Task: estimate the HSE06 on r²SCAN+rVV10 geometries result for an α-PbO$_{2}$-type TiO$_{2}$ supercell (8 formula units) containing 3 Ge on the Ti sublattice (SQS, no configurational averaging, zero stress, space group: P1) (remark: not checked against measurements; the α-PbO2-type cell's phonons weren't tested).
Answer: calculated band gap E$_{g}$ 4.0 eV

Task: estimate the hybrid DFT (HSE06) result for polar orthorhombic (space group No. 29) Hf$_{0.5}$Zr$_{0.5}$O$_{2}$ co-substituted with Al (3.12% of cation sites) and Y (3.12% of cation sites) plus compensating O-site vacancies (1.56% of O sites) (cell and ions relaxed to zero stress, single Hf$_{15}$Zr$_{15}$AlYO$_{63}$ SQS cell) (remark: not checked against measurements).
Answer: calculated band gap E$_{g}$ (counting any defect levels) 5.4 eV